DFT results

SiO2/Si0.75Ge0.25(001) strained to Si, Si dangling bond (backed by two Si and one Ge, a model of the Pb1 centre) with added OH near the interface, Si0.75Ge0.25 side of interface 1, d = 1.0 Å | HSE06 hybrid DFT (remark: one site in one model; the site was built around H, so may be tight; a lower structure may be missing; not checked against measurements) | OH-radical binding energy (bound if >0), q = 0 before and after binding: 4.20 eV | binding energy (positive if bound) relative to a free OH radical (Fermi level at the VBM of Si0.75Ge0.25): 4.20 eV | binding energy (positive if bound) relative to a free OH radical (Fermi level at mid-gap of Si0.75Ge0.25): 4.20 eV | binding energy (positive if bound) relative to a free OH radical (Fermi level at the CBM of Si0.75Ge0.25): 4.08 eV
As dangling bond (backed by one As, one Ga and one In) with added OH near the interface of Al2O3 on As-terminated In0.5Ga0.5As(001), 0.9 Å beneath the top (001) surface of In0.5Ga0.5As, As-terminated, in contact with Al2O3, interface 1 | HISS (remark: one site in one model; the carrier is trapped on other atoms nearby; the site was built around H, so may be tight; a lower structure may be missing; the passivant also bonds to other atoms; a nearby site is lower; a lower state of another sort isn't counted; not checked against measurements) | OH-radical binding energy (bound if >0), q = 0 before and after binding: 3.39 eV
a Si dangling bond (backed by two Ge and one Si) with added OH near the interface of HfO2/SiO2 on Si0.75Ge0.25(001) strained to Si, 0.6 Å into the Si0.75Ge0.25 from interface 4, the lower (001) face of Si0.75Ge0.25 against SiO2 | r2SCAN meta-GGA (remark: one site in one model; the site was built around H, so may be tight; a lower structure may be missing; not checked against measurements) | OH-radical binding energy (bound if >0), q = 0 before and after binding: 4.33 eV | binding energy (positive if bound) relative to a free OH radical (Fermi level at the VBM of Si0.75Ge0.25): 4.33 eV | binding energy (positive if bound) relative to a free OH radical (Fermi level at mid-gap of Si0.75Ge0.25): 4.32 eV | binding energy (positive if bound) relative to a free OH radical (Fermi level at the CBM of Si0.75Ge0.25): 4.04 eV
Si dangling bond (backed by two Si and one O) with added OH near the interface of HfO2/SiO2 on Si(001), 0.6 Å below the upper SiO2/Si(001) interface (interface 1), in the Si | HISS (remark: one site in one model; the site was built around H, so may be tight; a lower structure may be missing; not checked against measurements) | OH-radical binding energy (bound if >0), q = 0 before and after binding: 4.93 eV | binding energy (positive if bound) relative to a free OH radical (Fermi level at the VBM of Si): 4.43 eV | binding energy (positive if bound) relative to a free OH radical (Fermi level at mid-gap of Si): 4.93 eV | binding energy (positive if bound) relative to a free OH radical (Fermi level at the CBM of Si): 4.93 eV